DFT results

Within transition-state theory with Eckart tunneling on ωB97M-V//ωB97X-D3(BJ), the gas-phase reaction MoF6 + PH3 → Mo(PH2)F5 + HF (remark: this method missed its lab check on rates) is found to have a log10 of the rate constant in cm³ molecule⁻¹ s⁻¹ (100 °C, high-pressure limit) of -31.5, a log10 of the rate constant in cm³ molecule⁻¹ s⁻¹ (200 °C, high-pressure limit) of -27.7, a log10 of the rate constant in cm³ molecule⁻¹ s⁻¹ (300 °C, high-pressure limit) of -25.1 and a log10 of the rate constant in cm³ molecule⁻¹ s⁻¹ (400 °C, high-pressure limit) of -23.2.
the gas-phase ligand exchange Sn(CH3)4 + BH3 → SnH(CH3)3 + BH2CH3 was studied in transition-state theory with Eckart tunneling on r²SCAN-D4//ωB97X-D3(BJ) (remark: not checked against measurements), where its log10 of the rate constant in cm³ molecule⁻¹ s⁻¹ (100 °C, high-pressure limit) equals -14.1, its log10 of the rate constant in cm³ molecule⁻¹ s⁻¹ (200 °C, high-pressure limit) equals -13.8, its log10 of the rate constant in cm³ molecule⁻¹ s⁻¹ (300 °C, high-pressure limit) equals -13.5 and its log10 of the rate constant in cm³ molecule⁻¹ s⁻¹ (400 °C, high-pressure limit) equals -13.3.